First-principles data

We ran r2SCAN on Y3ScS6 in P21/m and found that its gap slope with pressure is -33.2 meV/GPa, its calculated gap slope with log volume is 2.66 eV, its calculated least direct gap slope with log volume is 2.66 eV and its hydrostatic bulk modulus is 80.1 GPa.

We ran r2SCAN on RhSi3P3 in P21 and found that its gap slope with pressure is 9.0 meV/GPa, its calculated gap slope with log volume is -1.19 eV, its calculated least direct gap slope with log volume is -1.62 eV and its hydrostatic bulk modulus is 132 GPa.

We ran r2SCAN+rVV10 on Ba2ScAlSe5 in Cmc21 and found that its gap slope with pressure is -65.5 meV/GPa, its calculated gap slope with log volume is 2.77 eV, its calculated least direct gap slope with log volume is 2.20 eV and its hydrostatic bulk modulus is 42.2 GPa.

When K$_2$CdSn in #63 is calculated with r2SCAN, the gap slope with pressure is -52.2 meV/GPa, the calculated gap slope with log volume is 0.79 eV, the calculated least direct gap slope with log volume is 0.34 eV and the hydrostatic bulk modulus is 15.2 GPa.